## MgLaZn (space group P-62m), (10-10) surface, 12.7 Å film
HSE06 results
remark: doubtful
mean density of states in a window of roughly ±0.2 eV centred on EF: 0.782 states/eV per atom

## ZrPd2In, thin (110)-oriented layer, about 7 Å thick
TASK results
mean density of states in a window of roughly ±0.2 eV centred on EF: 0.621 states/eV per atom

## HfZrVS6 (space group #8), free-standing 2D crystal, 1 layer
rVV10 results
mean density of states in a window of roughly ±0.2 eV centred on EF: 0.468 states/eV per atom
spin polarisation near the Fermi level: 99.34 %
highest spin moment of any atom: 1.013 μB

## YRh4Ga2Al (space group #166)
PBEsol results
mean density of states in a window of roughly ±0.2 eV centred on EF: 0.242 states/eV per atom
Hill shear modulus: 63.42 GPa
isotropic Young's modulus in the Voigt–Reuss–Hill (VRH) scheme: 169.0 GPa
c11: 280.9 GPa
c12: 139.8 GPa
c13: 129.1 GPa

## YHf2N3 (space group P-3m1), (11-20) surface, 6.5 Å film
PBEsol results
mean density of states in a window of roughly ±0.2 eV centred on EF: 0.534 states/eV per atom

## LaPt2Ga (space group #194), (11-20) face, 10.9 Å film
BEEF-vdW results
mean density of states in a window of roughly ±0.2 eV centred on EF: 0.494 states/eV per atom

## Ir8Rh, thin (100)-oriented layer, about 8 Å thick ({110} on the underlying cubic axes)
MS1 results
mean density of states in a window of roughly ±0.2 eV centred on EF: 1.114 states/eV per atom

## Pd3S2 (space group R32), (0001) surface, 10.3 Å film
LDA results
mean density of states in a window of roughly ±0.2 eV centred on EF: 0.556 states/eV per atom

## Zr6N2O (space group Pnnm), (001) surface, 19.5 Å film
r2SCAN results
mean density of states in a window of roughly ±0.2 eV centred on EF: 0.611 states/eV per atom

## Ni2TeSe3 (space group R-3m), sheet, 2 layers
rVV10 results
mean density of states in a window of roughly ±0.2 eV centred on EF: 0.549 states/eV per atom

## ZrGa2Al3 (space group #15), (001) face, 11.7 Å film
PBEsol results
mean density of states in a window of roughly ±0.2 eV centred on EF: 0.350 states/eV per atom

## SrAuCuSi2 (space group #119), (100) face, 6.4 Å film
PBEsol results
remark: doubtful
mean density of states in a window of roughly ±0.2 eV centred on EF: 0.386 states/eV per atom

## TaVWSi6 (space group #42)
HSE06 results
mean density of states in a window of roughly ±0.2 eV centred on EF: 0.242 states/eV per atom

## Fe4Co3, (001) film, about 10 Å thick ({100} on the underlying cubic axes), with Cr for the outermost Fe
WC results
mean density of states in a window of roughly ±0.2 eV centred on EF: 1.121 states/eV per atom
spin polarisation near the Fermi level: 36.54 %
highest spin moment of any atom: 2.761 μB

## Pt7Sn3 (space group #12), (100) face, 15.2 Å film
N12 results
mean density of states in a window of roughly ±0.2 eV centred on EF: 0.344 states/eV per atom

## LaIrAl (space group #62), (010) face, 8.5 Å film
PBEsol results
mean density of states in a window of roughly ±0.2 eV centred on EF: 0.706 states/eV per atom

## Cu2Sb2Se5 (space group C2/m)
PBEsol+D3(BJ) results
mean density of states in a window of roughly ±0.2 eV centred on EF: 0.545 states/eV per atom

## Zr2SeTe3 (space group #6)
r2SCAN+D3(BJ) results
mean density of states in a window of roughly ±0.2 eV centred on EF: 0.158 states/eV per atom

## CaLa4N4 (space group #87), (001) face, 10.5 Å film
PBEsol results
mean density of states in a window of roughly ±0.2 eV centred on EF: 0.560 states/eV per atom

## ZrNiSi2 (space group #63)
HSE06 results
mean density of states in a window of roughly ±0.2 eV centred on EF: 0.166 states/eV per atom

## LaPtGa2 (space group #63)
HSE06 results
mean density of states in a window of roughly ±0.2 eV centred on EF: 0.498 states/eV per atom

## Heusler NbCo2Al (space group #225), (110) face, 8.3 Å film
HSE06 results
mean density of states in a window of roughly ±0.2 eV centred on EF: 0.267 states/eV per atom
spin polarisation near the Fermi level: 52.16 %
highest spin moment of any atom: 1.538 μB

## YNi2Cu4, thin (101)-oriented layer, about 8 Å thick (on the ordered crystal's own axes), with Pd for the outermost Cu
PBEsol results
remark: doubtful
mean density of states in a window of roughly ±0.2 eV centred on EF: 0.874 states/eV per atom

## TiNb4 (space group #12)
OFR2 results
mean density of states in a window of roughly ±0.2 eV centred on EF: 1.461 states/eV per atom